Calculated properties

LuGa3Al2 (P-3m1); r²SCAN (remark: doubtful); Drude plasma energy (mean over directions): 4.851 eV; Drude plasma energy (in the basal plane): 5.310 eV; resistivity times mean free path, ρλ (mean over directions): 22.27 10⁻¹⁶ Ω m²